rev-vdW-DF2 gives an ordered monolayer of the carboxylic acid C5H10O2 (R-COOH → RCOO* + ½ H2, R = butyl) on clean copper (111) surface (5.21 molecules per square nanometre, with 2 in the computational cell) (remark: not checked against measurements) an energy change per molecule on reaction of the gas with the uncoated surface (negative if energy is released) of -0.85 eV, a reaction energy per unit area relative to the uncoated surface and gas-phase molecules (negative = favorable) of -4.4 eV/nm² and a surface work function prior to functionalisation of 5.07 eV.
optB88-vdW on rev-vdW-DF2 geometries predicts that an ordered monolayer of the phosphonic acid C6H7O3P (R-PO(OH)2 → RPO3H* + H*, R = phenyl, H* on a surface anion) on bare monoclinic HfO2(001) (2.53 molecules per nm², 2 per cell) (remark: not checked against measurements; protons moved, so the layer isn't quite the equation's product; includes a rearrangement of the surface) has an energy change per molecule on reaction of the gas with the uncoated surface (negative if energy is released) of -4.23 eV.
optB88-vdW on rev-vdW-DF2 geometries gives an ordered monolayer of the phosphonic acid C11H23O3P (R-PO(OH)2 → RPO3H* + ½ H2, R = undec-10-enyl) on bare Mo(110) (4.77 molecules per nm², 1 per cell) (remark: not checked against measurements) an energy change per molecule on reaction of the gas with the uncoated surface (negative if energy is released) of -4.16 eV.
optB88-vdW on rev-vdW-DF2 geometries predicts that an ordered monolayer of the carboxylic acid C13H26O2 (R-COOH → RCOO* + H*, R = dodecyl, H* on a surface anion) on bare (0001) surface of α-Al2O3 (5.11 molecules per square nanometre, with 1 in the computational cell) (remark: not checked against measurements) has an energy change per molecule on reaction of the gas with the uncoated surface (negative if energy is released) of -3.60 eV.
r²SCAN+rVV10 on rev-vdW-DF2 geometries gives an ordered monolayer of the carboxylic acid C7H6O2 (R-COOH → RCOO* + H*, R = phenyl, H* on a surface anion) on bare (101)-oriented anatase TiO2 substrate (5.17 molecules per square nanometre, with 2 in the computational cell) (remark: not checked against measurements; protons moved, so the layer isn't quite the equation's product) an energy change per molecule on reaction of the gas with the uncoated surface (negative if energy is released) of -1.52 eV.
optB88-vdW on rev-vdW-DF2 geometries predicts that an ordered monolayer of the alkyne C20H38 (R-C≡CH → RCC* + ½ H2, R = octadecyl) on clean ruthenium (0001) surface (4.54 molecules per square nanometre, with 2 in the computational cell) (remark: not checked against measurements) has an energy change per molecule on reaction of the gas with the uncoated surface (negative if energy is released) of -4.35 eV.